α-Zn$_{2}$V$_{2}$O$_{7}$, Mo-on-vanadium substitution, in the growth that favours it most by r²SCAN with HSE06 band edges (remark: further charges may be stable) -> formation energy with Fermi level in mid gap -0.44 eV